Calculated properties

The Ti_Hf–Sc_Hf complex in monoclinic hafnium oxide (P2_1/c) (charge 0, spin 1/2, about C1 symmetry, nucleus: O with 3 Hf at 2.05 to 2.20 Å, 2.6 Å from the atom with the most spin) was studied in r²SCAN on HSE06 geometries (remark: a lower, rearranged state exists; in a test radical the isotropic part was over 25% off the all-electron value), where its ¹⁷O isotropic hyperfine coupling constant equals -21.4 MHz and its anisotropic ¹⁷O hyperfine coupling constant b (A∥ = a + 2b) equals -17.9 MHz.